DFT results

| Crystal | Symmetry | System | Method | Remark | Result |
|---|---|---|---|---|---|
| Ti₃Co₂NiSi₃ (titanium cobalt nickel silicide) | Cm, no. 8 | -0.75% (001) biaxial strain | GGA-PBEsol | - | density of states within about 0.2 eV of the Fermi energy 0.544 states/eV per atom; strain energy per atom 1.125 meV per atom; avg. in-plane stress (+ = tension) -1.732 GPa |
| TiIn | P4/mmm | - | HSE03 | - | density of states within about 0.2 eV of the Fermi energy 0.731 states/eV per atom; mean carrier speed at the Fermi energy 3.945 10⁵ m/s |
| Au₅Zn₄Ge (gold zinc germanide) | P4/mmm, no. 123 | under an applied pressure of 4 GPa | HSE06 | - | density of states within about 0.2 eV of the Fermi energy 0.190 states/eV per atom |
| Ge3Pb4C3 | R3m | - | GGA-PBEsol | - | density of states within about 0.2 eV of the Fermi energy 0.362 states/eV per atom |
| Hf₂IrSi₂ (hafnium iridium silicide) | C2/m, no. 12 | - | r²SCAN | - | density of states within about 0.2 eV of the Fermi energy 0.422 states/eV per atom |
| CsNbCl3 | P63/mmc | on the lattice of CsVCl3 | GGA-PBEsol | doubtful: the k-mesh, or the interpolation on it, may be too coarse | density of states within about 0.2 eV of the Fermi energy 0.607 states/eV per atom |
| LaCo intermetallic | P6₃/mmc, no. 194 | +1% (0001) biaxial strain | r²SCAN | - | density of states within about 0.2 eV of the Fermi energy 0.604 states/eV per atom; mean carrier speed at the Fermi energy 4.273 10⁵ m/s; spin polarisation of the electronic states near the Fermi level 17.66 %; maximum spin magnetic moment on a single atom 1.232 μB |
| TiCoNi2 | P4/mmm | on the lattice of TiNi2Pd | r²SCAN | - | density of states within about 0.2 eV of the Fermi energy 0.542 states/eV per atom; mean carrier speed at the Fermi energy 2.085 10⁵ m/s; spin polarisation of the electronic states near the Fermi level -88.95 %; G_H 74.77 GPa; E_Hill 185.4 GPa; elastic tensor component C11 162.6 GPa |
| CdSb2 | P-3m1 | - | GGA-PBEsol | - | density of states within about 0.2 eV of the Fermi energy 0.417 states/eV per atom; G_H 20.37 GPa; E_Hill 53.92 GPa; energy relative to the I4122 phase 35.77 meV per atom; Poisson's ratio (Voigt–Reuss–Hill average) 0.324; longitudinal sound velocity v_l (polycrystalline) 3.278 km s⁻¹ |
| α-bismuth | - | -1% (101̄0) biaxial strain | TASK | - | density of states within about 0.2 eV of the Fermi energy 0.036 states/eV per atom |
| WAu₅ intermetallic | P6̄2m, no. 189 | - | r²SCAN | - | density of states within about 0.2 eV of the Fermi energy 0.550 states/eV per atom |
| RuPd₅ intermetallic | C2/m, no. 12 | +1.6% [100] uniaxial strain | LDA | - | density of states within about 0.2 eV of the Fermi energy 1.664 states/eV per atom |
| LaCu₂Ga₂ intermetallic | P4/nmm, no. 129 | - | PBEsol+U | - | density of states within about 0.2 eV of the Fermi energy 0.669 states/eV per atom |
| Nb₅Se₄ (niobium selenide) | I4/m, no. 87 | - | GGA-PBEsol | - | density of states within about 0.2 eV of the Fermi energy 0.543 states/eV per atom |
| Ru₃Pt intermetallic | Imm2, no. 44 | strained +4.5% in shear between [100] and [010] | r²SCAN+SOC | - | density of states within about 0.2 eV of the Fermi energy 1.025 states/eV per atom; mean carrier speed at the Fermi energy 3.856 10⁵ m/s |
| Zr₂Co₂Li intermetallic | Immm, no. 71 | -3% strain along [010], no Poisson relaxation | r²SCAN | doubtful: the average over energy may be far from the value at the Fermi level itself, and can even change the other way | density of states within about 0.2 eV of the Fermi energy 0.771 states/eV per atom |
| UNi₄Al intermetallic | F4̄3m, no. 216 | (001) biaxial strain, ε_∥ = +3%, ε_⊥ = 0 | r²SCAN+rVV10 | - | density of states within about 0.2 eV of the Fermi energy 1.308 states/eV per atom; strain energy per atom 28.68 meV per atom; avg. in-plane stress (+ = tension) 10.72 GPa |
| Y₄PtGa₃ intermetallic | Imm2, no. 44 | under an applied pressure of 2 GPa | r²SCAN+SOC | - | density of states within about 0.2 eV of the Fermi energy 0.611 states/eV per atom |
| BaNiPdP4 | I-4m2 | - | GGA-PBEsol | - | density of states within about 0.2 eV of the Fermi energy 0.362 states/eV per atom; G_H 37.70 GPa; E_Hill 101.2 GPa; elastic tensor component C11 143.8 GPa; elastic tensor component C12 103.4 GPa; elastic tensor component C13 76.82 GPa |
| CeAuGe (cerium gold germanide) | P6₃mc, no. 186 | (112̄0) biaxial strain, ε_∥ = -2.4%, ε_⊥ = 0 | r²SCAN | doubtful: the average over energy may be far from the value at the Fermi level itself, and can even change the other way | density of states within about 0.2 eV of the Fermi energy 2.564 states/eV per atom |
| Mo₃Pt₅ intermetallic | Pmm2, no. 25 | +3.6% strain along [100], no Poisson relaxation | GGA-PBEsol | - | density of states within about 0.2 eV of the Fermi energy 0.908 states/eV per atom; strain energy per atom 23.30 meV per atom; axial stress under uniaxial loading (tensile positive) 13.19 GPa |
| NbTiN (niobium titanium nitride) | P4/nmm, no. 129 | lattice fixed to that of NbCrN | HSE06 | - | density of states within about 0.2 eV of the Fermi energy 0.547 states/eV per atom; elastic tensor component C11 496.3 GPa; elastic tensor component C12 300.9 GPa; elastic tensor component C13 395.3 GPa; elastic tensor component C44 139.4 GPa |
| Ba5Mg | P4/mmm | - | r²SCAN | - | density of states within about 0.2 eV of the Fermi energy 1.567 states/eV per atom; G_H 4.67 GPa; E_Hill 11.99 GPa; energy relative to the C2/m phase -10.24 meV per atom; Poisson's ratio (Voigt–Reuss–Hill average) 0.285; longitudinal sound velocity v_l (polycrystalline) 2.157 km s⁻¹ |
| MgInSnSb (magnesium indium tin antimonide) | P4mm, no. 99 | - | r²SCAN+rVV10 | doubtful | density of states within about 0.2 eV of the Fermi energy 0.365 states/eV per atom; mean carrier speed at the Fermi energy 10.10 10⁵ m/s |
| AuCu2Al | F-43m | - | r²SCAN+rVV10 | - | density of states within about 0.2 eV of the Fermi energy 0.249 states/eV per atom; mean carrier speed at the Fermi energy 12.82 10⁵ m/s |
| Al₂GaP₂As | I4mm, no. 107 | - | SCAN | - | density of states within about 0.2 eV of the Fermi energy 0.389 states/eV per atom |
| Re₂IrNi₃Ga₂ intermetallic | P4̄m2, no. 115 | - | GGA-PBEsol | - | density of states within about 0.2 eV of the Fermi energy 0.992 states/eV per atom; G_H 68.25 GPa; E_Hill 188.2 GPa; elastic tensor component C11 302.4 GPa; elastic tensor component C12 249.6 GPa; elastic tensor component C13 223.2 GPa |
| TaPt₂S₄Te₂ | C2/m, no. 12 | (001) biaxial strain, ε_∥ = +4.5%, ε_⊥ = 0 | BEEF-vdW | - | density of states within about 0.2 eV of the Fermi energy 0.550 states/eV per atom |
| IrCu₂Al₄ intermetallic | Cmmm, no. 65 | - | HSE06 | - | density of states within about 0.2 eV of the Fermi energy 0.195 states/eV per atom; Poisson's ratio (Voigt–Reuss–Hill average) 0.240; longitudinal sound velocity v_l (polycrystalline) 6.129 km s⁻¹; transverse wave speed c_T in a polycrystalline solid 3.587 km s⁻¹; Debye temperature from elastic constants 486.2 K |
| dicobalt silicide | P6₃/mmc, no. 194 | - | GGA-PBEsol | - | density of states within about 0.2 eV of the Fermi energy 0.893 states/eV per atom |
| MgLaNi₂Al₂ intermetallic | P3̄m1, no. 164 | lattice fixed to that of MgLaNi₂Ga₂ | vdW-DF-cx | - | density of states within about 0.2 eV of the Fermi energy 0.650 states/eV per atom |
| RuPtP (ruthenium platinum phosphide) | F4̄3m, no. 216 | -0.5% (110) biaxial strain | MGGAC | - | density of states within about 0.2 eV of the Fermi energy 0.321 states/eV per atom; mean carrier speed at the Fermi energy 8.903 10⁵ m/s |